When orthorhombic PbHg2ZnTe3S (space group Pmm2, #25) is calculated with r2SCAN, the average bond length from S to its 4 closest atoms is 2.719 angstrom.
When monoclinic ordered LiGaSe1.5S0.5 (space group C2, #5) is calculated with r2SCAN, the average bond length from S to its 4 closest atoms is 2.367 angstrom and the average bond length from Se to its 4 closest atoms is 2.478 angstrom.
We ran HSE06 on monoclinic ordered CuGaTe0.5S1.5 (space group C2, #5) and found that its average bond length from S to its 4 closest atoms is 2.333 angstrom and its average bond length from Te to its 4 closest atoms is 2.571 angstrom.
We ran r2SCAN on monoclinic ordered LiGaSe0.5S1.5 (space group C2, #5) and found that its average bond length from S to its 4 closest atoms is 2.362 angstrom and its average bond length from Se to its 4 closest atoms is 2.465 angstrom.
When monoclinic ordered Ag2AuTa0.5Nb0.5Se3.5S0.5 (space group Pm, #6) is calculated with r2SCAN, the average bond length from S to its 4 closest atoms is 2.473 angstrom and the average bond length from Se to its 4 closest atoms is 2.584 angstrom.
When triclinic PbHg2MgTeS3 (space group P1, #1) is calculated with PBEsol, the average bond length from S to its 4 closest atoms is 2.609 angstrom.
We ran r2SCAN on triclinic Mg2ScWS3O3 (space group P1, #1) and found that its average bond length from S to its 4 closest atoms is 2.523 angstrom.
We ran r2SCAN on monoclinic Na2ZnSnSe2S2 (space group C2, #5) and found that its average bond length from S to its 4 closest atoms is 2.562 angstrom and its average bond length from Se to its 4 closest atoms is 2.666 angstrom.